DFT results

## Au5Ag (space group P-62m, No. 189)
PBEsol results
lowest optical phonon frequency at Γ (imaginary shown as negative): 47.98 cm-1

## ordered SnS1.5Se0.5 (space group Ima2, No. 46), biaxially strained by -1% in the (001) plane
HSE06 results
theoretical band-gap energy: 1.53 eV

## Ga6NPSb4 (space group Pmm2, No. 25)
PET-OMat-S (machine-learned potential) results
maximum phonon frequency at Γ (simulation cell): 531.1 cm-1

## ordered Sc0.5Al0.5N (space group P-4m2, No. 115), biaxially strained by -2% in the (001) plane
r2SCAN results
remark: without LO-TO splitting
top zone-centre optical mode: 694 cm-1

## Be3CdZn2Se6 (space group P3m1)
LDA results
theoretical minimum direct energy gap: 1.344 eV

## ordered Cd0.5Mg0.5S (space group Pmn21, No. 31), -2.4% uniaxial strain parallel to [001]
r2SCAN-L results
V/N: 23.7 A^3/atom

## MgAg2GeTe4 (space group I-42m, No. 121)
LDA results
V/N: 30.3 A^3/atom

## Sc2PdCuAl4 (space group Amm2, No. 38)
HSE06 results
remark: without LO-TO splitting
top zone-centre optical mode: 376 cm-1